First-principles data

Calculations on bismuth substituting for germanium (BiGe) in hexagonal Ir2Mg4GeSi (P-6m2, no. 187) (1-in-4 replacement) with rev-vdW-DF2 (remark: doubtful: it includes the strain energy of another functional's geometry) yield a substitution energy of 1.94 eV. With r2SCAN, we obtain for antimony substituting for silicon (SbSi) in tetragonal Al3SrSi (I4mm, no. 107) (1-in-5 replacement) a substitution energy of 0.14 eV. With rev-vdW-DF2, we obtain for boron substituting for platinum (BPt) in sudovikovite (PtSe2) (1-in-9 replacement) (remark: doubtful: it includes the strain energy of another functional's geometry) a substitution energy of 2.38 eV. With PBEsol, we obtain for bismuth substituting for samarium (BiSm) in rhombohedral TlSmS2 (R-3m, no. 166) (1-in-7 replacement) a substitution energy of 3.60 eV. With PBEsol, we obtain for cadmium substituting for platinum (CdPt) in fluorite-type In2Pt (1-in-8 replacement) a substitution energy of 1.71 eV. Calculations on germanium substituting for aluminum (GeAl) in rhombohedral AlCr3Hf2 (R-3m, no. 166) (1-in-4 replacement) with r2SCAN+SOC yield a substitution energy of -0.61 eV. Calculations on iodine substituting for bromine (IBr) in hexagonal NaBrF2 (P63/mmc, no. 194) (1-in-8 replacement) with LDA (remark: doubtful: it includes the strain energy of another functional's geometry) yield a substitution energy of -0.25 eV. Calculations on silver substituting for indium (AgIn) in cubic InNiRhZr (F-43m, no. 216) (1-in-8 replacement) with PBEsol yield a substitution energy of 0.96 eV. With r2SCAN+rVV10, we obtain for lutetium substituting for zirconium (LuZr) in monoclinic ZrPbK2Te4 (P2/m, no. 10) (1-in-4 replacement) (remark: doubtful) a substitution energy of -0.77 eV. Calculations on indium substituting for cadmium (InCd) (site 2 of 6) in trigonal CdO (P3m1, no. 156) (1-in-24 replacement) with r2SCAN+D3(BJ) (remark: doubtful) yield a substitution energy of -1.36 eV. Calculations on antimony substituting for selenium (SbSe) in tetragonal CuNa4KO2Se (P4/mmm, no. 123) (1-in-4 replacement) with r2SCAN yield a substitution energy of 3.15 eV. Calculations on titanium substituting for tantalum (TiTa) (site 1 of 2) in rhombohedral Mo3Ta4 (R-3m, no. 166) (1-in-16 replacement) with PBEsol yield a substitution energy of 0.20 eV. Calculations on lutetium substituting for scandium (LuSc) (6-fold site) in tetragonal Al2InSc5 (I4/mcm, no. 140) (1-in-20 replacement) with PBEsol yield a substitution energy of 0.21 eV. With OFR2, we obtain for cadmium substituting for magnesium (CdMg) in tetragonal Pt9YMg2 (P4/mmm, no. 123) (1-in-4 replacement) (remark: doubtful: it includes the strain energy of another functional's geometry) a substitution energy of 1.56 eV. Calculations on boron substituting for beryllium (BBe) in trigonal Zn3BeTe4 (P3m1, no. 156) (1-in-4 replacement) with HSE06 (remark: doubtful: it includes the strain energy of another functional's geometry) yield a substitution energy of 3.58 eV. Calculations on vanadium substituting for niobium in cubic NbRb2Cl6 (Fm-3m, no. 225) (1-in-4 replacement) with PBEsol yield a substitution energy of -0.32 eV. Calculations on zirconium substituting for tantalum (ZrTa) in tetragonal AgTaHf (P4/nmm, no. 129) (1-in-8 replacement) with PBEsol yield a substitution energy of 0.22 eV. With r2SCAN, we obtain for selenium substituting for tellurium (SeTe) (5-fold site) in monoclinic RbCsTe3 (Cc, no. 9) (1-in-18 replacement) (remark: doubtful: it includes the strain energy of another functional's geometry) a substitution energy of 0.10 eV. With r2SCAN+rVV10, we obtain for calcium substituting for silver (CaAg) in monoclinic Bi2AgO3F (P21/m, no. 11) (1-in-4 replacement) a substitution energy of -3.85 eV. With vdW-DF-C09, we obtain for tin substituting for vanadium (Sn_V) in orthorhombic VScO4 (Cmcm, no. 63) (1-in-6 replacement) (remark: doubtful: it includes the strain energy of another functional's geometry) a substitution energy of 6.91 eV. Calculations on Co substituting for Cu in BaCu2O2 (I41/amd) (1 in 12) with r2SCAN yield a substitution energy of 0.30 eV. With r2SCAN+rVV10, we obtain for phosphorus substituting for silicon (PSi) (site 1 of 2) in keatite (SiO2) (1-in-12 replacement) a substitution energy of 6.19 eV. Calculations on manganese substituting for vanadium (Mn_V) in orthorhombic CuPd2V (Fmmm, no. 69) (1-in-8 replacement) with r2SCAN+rVV10 (remark: doubtful: it includes the strain energy of another functional's geometry) yield a substitution energy of -0.30 eV. Calculations on Cd substituting for Ga (8-fold site) in Y2Pt4NiGa3 (C222) (1 in 9) with optB88-vdW (remark: doubtful: it includes the strain energy of another functional's geometry) yield a substitution energy of 0.57 eV. With PBEsol, we obtain for chromium substituting for gallium (CrGa) in GaMo2C MAX phase (P63/mmc, no. 194) (1-in-8 replacement) a substitution energy of 1.73 eV. Calculations on calcium substituting for barium (CaBa) in tetragonal Ga4Ba (I4/mmm, no. 139) (1-in-5 replacement) with HSE06 yield a substitution energy of 0.59 eV. Calculations on iron substituting for tin (FeSn) in cubic SnRbCsI6 (F-43m, no. 216) (1-in-4 replacement) with SOGGA (remark: doubtful) yield a substitution energy of 1.73 eV. With r2SCAN+rVV10, we obtain for nickel substituting for antimony (NiSb) (5-fold site) in stibnite Sb2S3 (Pnma, no. 62) (1-in-16 replacement) a substitution energy of 0.90 eV. Calculations on thallium substituting for potassium (TlK) in orthorhombic AlKRbF5 (Pmmm, no. 47) (1-in-4 replacement) with r2SCAN+SOC (remark: doubtful: it includes the strain energy of another functional's geometry) yield a substitution energy of 2.65 eV. With HSE06, we obtain for iridium substituting for yttrium (Ir_Y) in wakefieldite (VYO4) (1-in-6 replacement) (remark: doubtful: it includes the strain energy of another functional's geometry) a substitution energy of 11.25 eV. With r2SCAN, we obtain for arsenic substituting for oxygen (AsO) (4-fold site) in orthorhombic TiCaO3 (Imma, no. 74) (1-in-24 replacement) a substitution energy of 8.64 eV. Calculations on chromium substituting for manganese (CrMn) in tetragonal Zn6CuMn (P4/mmm, no. 123) (1-in-4 replacement) with MACE-MPA-0 (machine-learned potential) (remark: doubtful: it relaxed to a cell whose proportions differ from the given one's by over 8%) yield a substitution energy of 0.42 eV.